Simulation summary

Calculations on Ru_Ir in LaIrO4 in P21/c (1 in 4) with r2SCAN meta-GGA (remark: doubtful: the cells may be in different spin or electronic states, so their differences needn't come from the stated change) yield a density of electronic states g(E) within roughly 0.4 eV on either side of the Fermi level of 0.304 states/eV per atom.

With optB88-vdW, we obtain for Ti_Ta in Ta2Pd9Zn in P4/mmm (1 in 8) (remark: doubtful) a density of electronic states g(E) within roughly 0.4 eV on either side of the Fermi level of 0.259 states/eV per atom.

With HSE06 hybrid DFT, we obtain for Cr_V in Nb7V in I4/mmm (1 in 4) a density of electronic states g(E) within roughly 0.4 eV on either side of the Fermi level of 1.174 states/eV per atom.

With HSEsol, we obtain for Ag_Pt (next to 8 Ni and 4 Pt) in Co2Pt5Ni5 in C2/m (1 in 15) (remark: doubtful: the cells may be in different spin or electronic states, so their differences needn't come from the stated change) a density of electronic states g(E) within roughly 0.4 eV on either side of the Fermi level of 0.313 states/eV per atom, a DOS spin polarization near E_F of -29.17 % and a net magnetic moment of the simulation cell (spin only) of 32.37 Bohr magnetons.

With r2SCAN+D3(BJ), we obtain for NbMoS2Se2 in Imm2 a density of electronic states g(E) within roughly 0.4 eV on either side of the Fermi level of 0.349 states/eV per atom.

With GGA-PBEsol, we obtain for a neutral C vacancy in NbV2C2 in R-3m (35-atom cell) a density of electronic states g(E) within roughly 0.4 eV on either side of the Fermi level of 0.527 states/eV per atom.

Calculations on Nb_Hf in Hf4CuSi in P4/mcc (1 in 16) with r2SCAN meta-GGA yield a density of electronic states g(E) within roughly 0.4 eV on either side of the Fermi level of 0.858 states/eV per atom.

With BEEF-vdW, we obtain for Ta3Nb2Mo2P7 in P3m1 a density of electronic states g(E) within roughly 0.4 eV on either side of the Fermi level of 0.348 states/eV per atom.

With mBEEF, we obtain for neutral H_i in Pt5Al in P-62m (36-atom cell) a density of electronic states g(E) within roughly 0.4 eV on either side of the Fermi level of 0.891 states/eV per atom.

Calculations on Hf4CuGa in P4/mcc with r2SCAN+SOC yield a density of electronic states g(E) within roughly 0.4 eV on either side of the Fermi level of 1.052 states/eV per atom.

Calculations on neutral Va_As in YbZn2As2 in P-3m1 (30-atom cell) with rSCAN (remark: doubtful) yield a density of electronic states g(E) within roughly 0.4 eV on either side of the Fermi level of 0.153 states/eV per atom.

With GGA-PBEsol, we obtain for InGaSb2 in R3m a density of electronic states g(E) within roughly 0.4 eV on either side of the Fermi level of 0.064 states/eV per atom.

Calculations on Nb3CoBi in P21/m with r2SCAN meta-GGA yield a density of electronic states g(E) within roughly 0.4 eV on either side of the Fermi level of 0.696 states/eV per atom, a Hill-averaged shear modulus G_H of 58.50 GPa, a Young's modulus E in the Hill approximation of 154.1 GPa, a Poisson's ratio (Voigt–Reuss–Hill average) of 0.317, a polycrystalline longitudinal sound velocity of 4.727 km/s and an aggregate shear-wave velocity V_S of 2.447 km/s.

Calculations on Zn_Mn in Mn in Fm-3m (1 in 27) with r2SCAN meta-GGA yield a density of electronic states g(E) within roughly 0.4 eV on either side of the Fermi level of 1.219 states/eV per atom.

With r2SCAN+SOC, we obtain for Ti5W in Cmmm a density of electronic states g(E) within roughly 0.4 eV on either side of the Fermi level of 1.332 states/eV per atom.

With HSE06 hybrid DFT, we obtain for Pt2Cu3Zn3 in Pmmm a density of electronic states g(E) within roughly 0.4 eV on either side of the Fermi level of 0.239 states/eV per atom.

Calculations on a neutral Sr interstitial in Sr2Mg5In3 in P-4m2 (30-atom cell) with MVS yield a density of electronic states g(E) within roughly 0.4 eV on either side of the Fermi level of 0.345 states/eV per atom.

Calculations on Si_Al in B20 PdAl (1 in 16) with r2SCAN meta-GGA yield a density of electronic states g(E) within roughly 0.4 eV on either side of the Fermi level of 0.205 states/eV per atom.

With rVV10, we obtain for Sb_Mo (next to 4 S and 2 Se) in MoVS3Se in P1 (1 in 4) a density of electronic states g(E) within roughly 0.4 eV on either side of the Fermi level of 0.590 states/eV per atom.

With r2SCAN meta-GGA, we obtain for Ta substituting for Pt in PtTe2 in P-3m1 (1 in 9) (remark: doubtful: it relaxed to a cell whose proportions differ from the given one's by over 8%) a density of electronic states g(E) within roughly 0.4 eV on either side of the Fermi level of 0.378 states/eV per atom.

With r2SCAN meta-GGA, we obtain for Cd_Ag in CaMgAgGa in F-43m (1 in 8) a density of electronic states g(E) within roughly 0.4 eV on either side of the Fermi level of 0.384 states/eV per atom.

With r2SCAN meta-GGA, we obtain for Sc8SiAs3Te4 in R-3m a density of electronic states g(E) within roughly 0.4 eV on either side of the Fermi level of 0.401 states/eV per atom.

Calculations on neutral Va_Ni (12-fold site) in Ni2CuAl5 in R3m (32-atom cell) with HSE06 hybrid DFT yield a density of electronic states g(E) within roughly 0.4 eV on either side of the Fermi level of 0.295 states/eV per atom.

With vdW-DF-cx, we obtain for LaMo11Ir4 in P1 (far pair) (remark: doubtful: the cells may differ in a second way, such as a distortion that only some of them made, so their differences needn't come from the stated change) a density of electronic states g(E) within roughly 0.4 eV on either side of the Fermi level of 1.015 states/eV per atom.